DFT results

We ran r2SCAN on a dangling bond on a Ge atom bonded to three O, with H added, near the interface of GeO<sub>2</sub> on Ge(111) (within non-crystalline GeO<sub>2</sub>, 5.9 Å from interface no. 2) (remark: one site in one model; a lower structure may be missing; not checked against measurements) and found that its binding energy of H referenced to interstitial H (4.7 Å into the amorphous GeO<sub>2</sub>), Fermi energy at the CBM of Ge, positive = bound is 1.44 eV.